Relaxed structures from a DFT study of interstitial Mg at the perfect basal screw dislocation in AlN (P63mc)

They can include metastable forms and reference structures, such as a clean host or a free molecule. Learned potentials proposed many of the starting structures, and made any amorphous part.

The defect in the dipole's cell (Al288MgN288, charge +1, net moment 1 μB), relaxed in r2SCAN:
577
Lattice="16.2484 -14.9327 1.5532 16.1962 14.9327 -1.5536 0 0 12.4276" pbc="T T T"
N 22.722 7.212 -0.614
Al 10.141 7.743 -0.633
Al 22.714 5.327 -0.528
N 11.936 7.164 -0.456
Al 20.928 7.791 -0.467
Al 11.962 10.201 -0.455
N 20.928 4.714 -0.383
Al 11.947 5.271 -0.405
N 17.339 7.174 -0.371
Al 15.545 7.756 -0.367
N 15.553 9.648 -0.362
N 20.936 9.684 -0.444
Al 20.899 2.823 -0.269
N 15.546 4.681 -0.3
Al 17.335 5.281 -0.31
Al 17.342 10.252 -0.349
N 17.35 12.146 -0.27
N 11.929 2.194 -0.184
N 17.325 2.194 -0.164
Al 15.532 2.786 -0.163
Al 15.565 12.734 -0.239
Al 17.336 0.297 0.028
Al 22.668 0.347 -0.033
Al 30.918 0.299 -0.029
N 15.556 -0.297 0.082
Al 11.958 0.292 0.142
Al 15.548 -2.196 0.234
N 3.774 2.207 0.193
Al 20.929 -2.207 0.263
N 10.201 -0.3 0.348
Al 25.451 0.274 0.348
Al 29.075 2.797 0.319
N 11.96 -2.792 0.354
N 22.711 -2.794 0.426
Al 22.733 -4.697 0.523
Al 10.176 -2.184 0.51
Al 7.441 2.794 0.507
N 25.415 2.174 0.634
N 7.438 4.693 0.562
N 10.159 -5.254 0.658
Al 25.437 5.315 0.74
N 26.402 -5.294 0.884
Al 9.226 5.271 0.933
N 9.216 7.177 0.913
Al 23.637 7.801 0.914
Al 6.534 -4.65 0.954
N 6.524 -2.754 0.978
Al 26.463 -2.245 1.047
N 23.648 4.703 1.001
Al 23.645 2.808 1.071
N 20.029 7.19 1.101
Al 12.857 7.731 1.105
N 12.873 9.611 1.096
Al 20.031 10.265 1.129
N 28.234 -2.855 1.227
Al 4.735 -2.187 1.19
N 9.178 2.197 1.221
N 12.852 4.686 1.178
N 18.237 4.69 1.25
Al 14.649 5.267 1.241
Al 20.023 5.299 1.173
N 14.65 7.158 1.187
Al 18.234 7.771 1.178
N 18.239 9.664 1.197
Al 14.66 10.228 1.195
Al 6.484 0.334 1.317
N 20.012 2.197 1.314
N 14.686 12.118 1.293
Al 18.24 12.742 1.296
N 26.609 -0.452 1.44
N 4.723 -0.29 1.392
N 14.629 2.193 1.407
Al 12.84 2.791 1.355
Al 18.22 2.794 1.367
N 23.752 -0.288 1.514
N 31.826 -0.302 1.49
Al 1.149 0.305 1.495
Al 28.263 0.267 1.547
N 18.25 -0.3 1.598
Al 14.648 0.293 1.619
Al 20.026 0.305 1.551
N 14.662 -12.734 1.745
Al 18.239 -12.134 1.724
N 12.872 -0.299 1.712
N 14.653 -2.79 1.808
N 20.023 -2.796 1.82
Al 18.235 -2.201 1.765
Al 4.681 2.81 1.785
N 18.247 -10.237 1.857
Al 14.66 -9.652 1.905
Al 20.04 -9.648 1.92
N 14.65 -7.757 1.936
Al 18.241 -7.171 1.918
N 18.242 -5.276 1.886
Al 14.65 -4.686 1.912
Al 20.032 -4.696 1.924
Al 12.862 -2.195 1.876
Al 23.694 -2.232 1.949
Al 9.222 0.281 1.894
N 6.44 2.19 1.936
N 28.15 2.186 1.865
N 12.869 -10.242 2.011
N 20.038 -7.755 1.983
Al 12.857 -7.165 2.034
N 12.859 -5.273 2.02
N 23.666 -5.299 2.101
N 9.236 -2.765 2.113
Al 6.501 5.269 2.104
N 9.229 -7.73 2.245
Al 23.661 -7.197 2.177
Al 9.247 -4.663 2.225
Al 26.376 2.814 2.175
N 26.367 4.702 2.241
Al 25.458 -4.738 2.404
N 7.45 -5.237 2.486
N 25.435 -2.856 2.486
Al 7.456 -2.175 2.52
N 10.156 4.692 2.536
N 22.726 7.193 2.483
Al 10.139 7.758 2.481
Al 22.726 5.301 2.563
Al 20.933 7.784 2.639
Al 11.987 10.169 2.648
N 3.832 -2.774 2.745
N 7.504 -0.278 2.726
N 22.698 2.173 2.681
N 20.935 4.698 2.719
Al 11.946 5.277 2.705
N 11.933 7.175 2.656
N 17.339 7.172 2.737
Al 15.545 7.753 2.743
N 20.939 9.678 2.665
Al 29.16 -2.221 2.807
Al 10.152 2.803 2.761
Al 20.918 2.803 2.829
N 15.545 4.68 2.81
Al 17.335 5.279 2.797
N 15.551 9.645 2.753
Al 17.341 10.251 2.76
N 17.346 12.145 2.842
N 11.928 2.197 2.924
N 17.323 2.192 2.939
Al 15.532 2.785 2.944
Al 15.559 12.73 2.873
N 2.043 -0.292 3.024
N 29.211 -0.332 3.036
Al 3.818 0.317 2.998
Al 22.732 0.303 3.023
Mg 25.461 0.285 2.992
N 20.973 -0.312 3.126
Al 17.336 0.295 3.129
Al 30.943 0.297 3.073
N 15.556 -0.299 3.187
N 17.35 -12.73 3.263
Al 15.563 -12.136 3.309
N 17.342 -2.791 3.333
Al 15.55 -2.198 3.341
Al 11.957 0.294 3.25
N 3.779 2.209 3.303
N 15.558 -10.242 3.443
Al 17.349 -9.65 3.421
Al 17.342 -4.688 3.431
Al 20.929 -2.218 3.355
Al 29.062 2.78 3.425
N 20.952 -10.224 3.475
N 17.345 -7.756 3.469
Al 15.549 -7.171 3.487
Al 20.943 -7.185 3.549
N 15.551 -5.276 3.467
N 20.943 -5.288 3.497
N 11.959 -2.796 3.461
N 22.708 -2.821 3.485
N 10.201 -0.299 3.455
Al 11.961 -9.65 3.592
N 11.946 -7.756 3.598
Al 11.954 -4.688 3.58
Al 22.73 -4.72 3.607
Al 10.177 -2.184 3.618
Al 7.441 2.796 3.615
N 22.747 -7.759 3.72
N 25.407 2.273 3.724
N 7.439 4.697 3.67
Al 10.151 -7.162 3.781
N 10.158 -5.263 3.767
Al 25.438 5.246 3.842
N 26.398 -5.26 4.003
Al 26.53 -2.357 3.974
Al 9.225 5.28 4.042
N 9.214 7.19 4.02
Al 23.644 7.78 4.014
Al 6.535 -4.653 4.063
N 6.524 -2.756 4.087
N 23.627 4.703 4.108
Al 23.656 2.803 4.152
N 20.029 7.185 4.204
Al 12.853 7.737 4.224
N 12.864 9.62 4.226
Al 20.029 10.265 4.235
N 28.274 -2.901 4.31
Al 4.736 -2.187 4.3
N 26.677 -0.547 4.262
N 9.178 2.197 4.327
N 12.85 4.692 4.288
Al 14.647 5.269 4.349
Al 20.024 5.292 4.272
N 14.645 7.161 4.297
Al 18.234 7.769 4.284
N 18.237 9.663 4.306
Al 14.654 10.232 4.307
Al 6.485 0.335 4.426
N 20.01 2.189 4.407
N 18.237 4.688 4.355
N 14.658 12.124 4.405
Al 18.234 12.742 4.407
N 4.725 -0.291 4.504
N 14.629 2.194 4.514
Al 12.84 2.795 4.463
Al 18.22 2.792 4.468
N 31.819 -0.304 4.611
Al 28.259 0.25 4.595
Al 1.145 0.303 4.609
Al 20.024 0.297 4.642
N 23.744 -0.414 4.744
N 18.247 -0.304 4.694
Al 14.648 0.294 4.725
Al 18.244 -12.133 4.837
N 12.873 -0.3 4.818
N 14.663 -12.735 4.853
N 14.653 -2.792 4.914
N 20.038 -2.799 4.927
Al 18.242 -2.204 4.87
Al 4.683 2.811 4.895
N 18.25 -10.237 4.967
Al 14.653 -9.659 5.015
Al 20.041 -9.647 5.029
N 14.647 -7.763 5.045
Al 18.242 -7.171 5.026
N 18.245 -5.275 4.993
Al 14.649 -4.689 5.019
Al 20.038 -4.699 5.032
Al 12.863 -2.196 4.982
Al 9.223 0.282 5.001
N 6.441 2.191 5.044
N 28.13 2.153 4.975
N 12.859 -10.257 5.125
N 20.039 -7.755 5.092
Al 12.853 -7.174 5.142
N 12.859 -5.28 5.127
Al 23.558 -2.331 5.061
N 23.675 -5.249 5.217
N 9.236 -2.766 5.219
Al 6.502 5.275 5.21
Al 23.666 -7.172 5.29
Al 9.246 -4.665 5.33
Al 26.334 2.729 5.273
N 9.235 -7.772 5.352
N 26.348 4.651 5.384
Al 25.463 -4.678 5.522
Al 25.494 -0.669 5.525
N 7.454 -5.251 5.589
N 25.436 -2.697 5.577
Al 7.457 -2.174 5.627
N 10.155 4.693 5.641
N 22.722 7.201 5.587
Al 10.131 7.778 5.589
Al 22.712 5.312 5.655
Al 20.93 7.786 5.743
N 7.506 -0.278 5.834
N 22.689 2.181 5.777
N 20.927 4.698 5.825
Al 11.942 5.284 5.814
N 11.923 7.186 5.768
N 17.336 7.174 5.844
N 20.938 9.68 5.77
Al 11.965 10.206 5.764
N 3.827 -2.774 5.853
Al 29.123 -2.224 5.907
Al 10.151 2.804 5.867
Al 20.905 2.803 5.922
N 15.545 4.682 5.917
Al 17.334 5.28 5.902
Al 15.542 7.759 5.852
N 15.544 9.653 5.865
Al 17.335 10.254 5.868
N 17.329 12.15 5.95
N 11.928 2.196 6.03
N 17.325 2.191 6.044
Al 15.538 12.734 5.982
N 2.035 -0.293 6.138
N 29.151 -0.334 6.139
Al 3.813 0.316 6.107
Al 22.675 0.303 6.126
Al 15.533 2.786 6.05
N 20.918 -0.312 6.218
Al 17.337 0.293 6.231
Al 30.903 0.291 6.178
N 15.556 -0.299 6.291
N 17.347 -12.731 6.371
Al 15.557 -12.14 6.418
N 17.345 -2.79 6.438
Al 15.551 -2.198 6.445
Al 11.958 0.293 6.356
N 3.776 2.208 6.409
Al 17.348 -9.651 6.529
Al 17.343 -4.688 6.537
Al 20.924 -2.213 6.482
Al 29.044 2.784 6.52
N 15.556 -10.246 6.552
N 20.953 -10.222 6.584
N 17.344 -7.757 6.576
Al 15.548 -7.172 6.593
N 15.552 -5.277 6.573
N 20.944 -5.288 6.608
N 11.959 -2.796 6.567
N 10.202 -0.3 6.561
Al 11.941 -9.669 6.704
N 11.939 -7.769 6.707
Al 20.943 -7.183 6.658
Al 11.953 -4.687 6.684
N 22.71 -2.829 6.657
Al 10.177 -2.185 6.723
Al 7.441 2.795 6.721
N 22.75 -7.75 6.824
Al 22.73 -4.717 6.756
N 7.438 4.695 6.774
Al 10.148 -7.165 6.877
N 10.158 -5.266 6.869
Al 25.428 5.29 6.94
N 25.329 2.251 6.98
N 26.379 -5.223 7.108
N 26.454 -0.465 7.133
Al 9.224 5.279 7.146
N 9.213 7.187 7.123
Al 23.636 7.792 7.118
Al 6.535 -4.657 7.165
N 6.524 -2.758 7.191
N 23.614 4.74 7.213
Al 26.459 -2.324 7.297
Al 23.56 2.874 7.27
N 20.028 7.189 7.31
Al 12.845 7.755 7.333
N 12.848 9.646 7.333
Al 20.028 10.267 7.339
N 28.224 -2.839 7.439
Al 4.736 -2.188 7.405
N 9.177 2.195 7.433
N 12.85 4.689 7.391
Al 20.02 5.296 7.377
N 14.638 7.169 7.402
Al 18.232 7.772 7.39
N 18.237 9.666 7.41
Al 14.641 10.243 7.418
Al 6.484 0.334 7.532
N 20.012 2.197 7.519
N 18.235 4.689 7.462
Al 14.644 5.274 7.455
N 14.631 12.144 7.518
Al 18.232 12.744 7.509
N 4.725 -0.292 7.61
N 14.63 2.193 7.62
Al 12.841 2.793 7.568
Al 18.218 2.794 7.575
N 23.516 -0.334 7.747
N 31.779 -0.301 7.72
Al 1.12 0.301 7.717
Al 20.009 0.302 7.748
Al 28.151 0.27 7.651
Al 25.129 0.569 7.74
N 18.237 -0.3 7.804
Al 14.65 0.293 7.831
Al 18.24 -12.135 7.945
N 12.874 -0.3 7.924
N 14.642 -12.739 7.958
N 14.654 -2.791 8.02
N 20.028 -2.795 8.042
Al 18.236 -2.2 7.98
Al 4.681 2.809 8.001
N 18.249 -10.238 8.074
Al 14.651 -9.658 8.119
Al 20.04 -9.647 8.137
Al 18.242 -7.171 8.133
N 18.244 -5.275 8.101
Al 14.65 -4.687 8.124
Al 20.035 -4.695 8.142
Al 12.863 -2.196 8.088
Al 9.223 0.28 8.106
N 6.439 2.189 8.149
N 28.081 2.177 8.07
N 12.857 -10.255 8.231
N 14.645 -7.762 8.151
N 20.039 -7.754 8.201
Al 12.852 -7.168 8.241
N 12.859 -5.276 8.23
Al 23.643 -2.221 8.215
N 23.672 -5.265 8.341
N 9.237 -2.767 8.324
Al 6.5 5.267 8.316
Al 23.664 -7.175 8.406
Al 9.246 -4.665 8.434
Al 26.35 2.881 8.438
N 9.23 -7.747 8.454
N 26.351 4.741 8.485
N 7.452 -5.243 8.695
Al 25.457 -4.68 8.672
Al 7.457 -2.176 8.732
N 10.155 4.688 8.745
N 22.72 7.218 8.698
Al 10.135 7.759 8.698
N 25.435 -2.749 8.772
Al 22.704 5.337 8.775
Al 20.926 7.794 8.85
N 7.506 -0.28 8.939
N 22.684 2.214 8.916
N 20.924 4.71 8.933
Al 11.944 5.277 8.919
N 11.928 7.173 8.871
N 17.336 7.176 8.949
N 20.936 9.685 8.876
Al 11.937 10.237 8.875
N 3.825 -2.772 8.956
Al 29.092 -2.203 9.04
Al 10.152 2.8 8.972
Al 20.89 2.818 9.044
N 15.544 4.683 9.022
Al 17.334 5.282 9.009
Al 15.542 7.762 8.955
N 15.546 9.656 8.963
Al 17.337 10.255 8.972
N 11.928 2.193 9.135
N 17.333 12.151 9.052
Al 15.544 12.739 9.085
N 2.031 -0.292 9.235
N 29.018 -0.303 9.24
Al 3.81 0.315 9.209
N 17.326 2.194 9.153
Al 15.532 2.787 9.157
N 20.894 -0.304 9.344
Al 17.335 0.296 9.343
Al 22.622 0.333 9.265
Al 30.842 0.289 9.281
N 15.555 -0.298 9.4
N 17.336 -12.733 9.476
Al 15.547 -12.144 9.52
N 17.341 -2.788 9.547
Al 11.958 0.292 9.462
N 3.772 2.206 9.514
Al 17.345 -9.652 9.634
Al 17.341 -4.686 9.645
Al 15.549 -2.196 9.553
Al 20.921 -2.207 9.59
Al 29.045 2.794 9.623
N 15.553 -10.248 9.656
N 20.951 -10.227 9.69
N 17.342 -7.757 9.682
Al 15.547 -7.169 9.698
N 15.55 -5.274 9.679
N 20.948 -5.277 9.715
N 11.96 -2.795 9.673
N 10.202 -0.301 9.667
Al 11.956 -9.632 9.804
N 11.944 -7.744 9.811
Al 20.946 -7.177 9.765
Al 11.954 -4.686 9.79
N 22.715 -2.78 9.766
Al 10.177 -2.185 9.83
Al 7.44 2.79 9.827
N 22.744 -7.763 9.931
Al 22.734 -4.688 9.86
N 7.436 4.688 9.88
Al 10.147 -7.155 9.986
N 10.157 -5.258 9.977
N 25.363 2.381 10.065
Al 25.427 5.311 10.067
N 26.387 -5.271 10.221
Al 25.187 0.542 10.195
N 9.209 7.17 10.23
Al 23.635 7.798 10.234
Al 6.534 -4.654 10.272
N 6.524 -2.756 10.297
N 23.613 4.765 10.325
Al 9.222 5.269 10.252
Al 26.403 -2.157 10.443
Al 23.569 2.901 10.412
N 20.029 7.194 10.419
Al 12.849 7.751 10.428
N 12.857 9.641 10.418
Al 20.029 10.268 10.447
Al 4.735 -2.187 10.509
N 9.178 2.194 10.54
N 12.852 4.683 10.496
Al 20.021 5.303 10.491
N 14.642 7.166 10.507
Al 18.233 7.773 10.497
N 18.239 9.666 10.514
Al 14.65 10.239 10.519
N 28.174 -2.796 10.557
Al 6.484 0.333 10.638
N 20.009 2.204 10.636
N 18.235 4.693 10.569
Al 14.645 5.272 10.561
N 14.656 12.133 10.619
Al 18.237 12.745 10.612
N 4.724 -0.291 10.713
N 14.631 2.192 10.728
Al 12.842 2.789 10.674
Al 18.216 2.797 10.687
N 31.779 -0.296 10.8
Al 1.121 0.303 10.81
N 18.235 -0.298 10.919
N 23.633 -0.258 10.899
Al 14.65 0.293 10.939
Al 20.005 0.31 10.875
Al 28.203 0.317 10.905
Al 18.238 -12.135 11.047
N 12.873 -0.3 11.032
N 26.472 -0.327 11.027
N 14.628 -12.743 11.058
N 14.653 -2.789 11.127
N 20.025 -2.792 11.149
Al 18.234 -2.199 11.088
Al 4.68 2.808 11.105
N 18.248 -10.238 11.178
Al 14.652 -9.653 11.223
Al 20.039 -9.646 11.241
Al 18.241 -7.17 11.239
N 18.243 -5.274 11.207
Al 14.65 -4.684 11.231
Al 20.034 -4.692 11.249
Al 12.863 -2.196 11.195
Al 9.222 0.279 11.213
N 28.137 2.22 11.19
N 12.855 -10.244 11.326
N 14.646 -7.758 11.257
N 20.038 -7.753 11.305
N 12.859 -5.27 11.339
Al 23.658 -2.215 11.32
N 6.439 2.189 11.256
Al 12.855 -7.159 11.351
N 23.666 -5.279 11.436
N 9.236 -2.764 11.432
Al 6.498 5.262 11.42
Al 23.661 -7.184 11.506
Al 9.246 -4.662 11.543
Al 26.384 2.864 11.546
N 9.229 -7.73 11.567
N 26.362 4.738 11.596
N 7.45 -5.238 11.806
Al 25.458 -4.699 11.756
Al 7.456 -2.175 11.839
N 25.412 -2.798 11.873
N 10.156 4.687 11.854
N 7.505 -0.279 12.046
N 22.68 2.221 12.02
N 3.829 -2.772 12.062
Al 29.121 -2.2 12.147
Al 10.152 2.799 12.08
N 2.034 -0.29 12.333
Al 3.813 0.316 12.313
N 29.166 -0.308 12.37
N 20.929 -0.302 12.45
N 17.336 -12.732 12.578
Al 15.548 -12.14 12.621
Al 17.346 -9.651 12.739
N 17.339 -2.788 12.654
N 15.553 -10.245 12.758
N 20.949 -10.229 12.794
N 17.343 -7.756 12.788
Al 15.548 -7.168 12.805
N 15.55 -5.274 12.786
N 20.946 -5.282 12.82
Al 17.34 -4.686 12.751
Al 11.963 -9.635 12.915
N 11.947 -7.744 12.918
Al 20.945 -7.181 12.87
Al 11.955 -4.683 12.9
N 22.742 -7.771 13.035
Al 10.152 -7.149 13.096
